HSE06 gives Zr2Rh2Au in P4/mbm (remark: doubtful: it includes the strain energy of another functional's geometry) a ΔE_f of -0.87 eV atom⁻¹.

HSE12 gives CsKZn2As2 in P-3m1 an electron band mass of 0.12 m0.

r2SCAN gives the (010) surface of GaAlN2 in Pna21 (15.7 Å film) a mean NN distance of 1.874 angstrom, a film thickness (nucleus to nucleus) of 14.21 angstrom and a shortest nearest-neighbor distance of 1.781 angstrom.

LDA predicts that Li_Al in Nb4AlC3 MAX phase (25% Li substitution) has a D(E) averaged from about 0.4 eV below to about 0.4 eV above E_F of 0.331 states/eV per atom.

HSE06 gives neutral V_Zn (site 5 of 5) in Y2NiZn7 in P-4m2 (30 atoms per supercell, pure elements as reference) (remark: doubtful: it includes the strain energy of another functional's geometry) a defect formation enthalpy ΔH_f of 0.32 eV.

HSE06 predicts that a nickel metasilicate(001) slab in C2/c (4.9-Å-thick slab) (remark: doubtful: the cells may differ in a second way, such as a distortion that only some of them made, so their differences needn't come from the stated change) has a computed band-gap energy of 3.04 eV.

WC gives InAu5Sb2 in P2_1/m (remark: doubtful: it includes the strain energy of another functional's geometry) a ΔE_f of 0.07 eV atom⁻¹.

v2-sregTM gives a V2HfMoO8(100) slab in Cmm2 (9.8-Å-thick slab) a D(E) averaged from about 0.2 eV below to about 0.2 eV above E_F of 0.207 states/eV per atom, an electron spin polarization in an energy window around E_F of 78.19 % and a largest atomic spin magnetic moment of 1.727 μ_B.